Simulation summary

LDA gives orthorhombic Y3Si4 in Cmcm, no. 63 (remark: doubtful: it includes the strain energy of another functional's geometry) a formation energy from the elements of -0.82 eV per atom. MACE-MPA-0 (machine-learned potential) predicts that tetragonal RhCo2Ni2Al5 in P4/mmm, no. 123 has a formation energy from the elements of -0.71 eV per atom. r2SCAN gives tetragonal Zr2Ta3C5 in I4/mmm, no. 139 a formation energy from the elements of -0.86 eV per atom. r2SCAN+D3(BJ) gives triclinic VS2N3Cl2 in P-1, no. 2 (remark: doubtful) a formation energy from the elements of -0.44 eV per atom.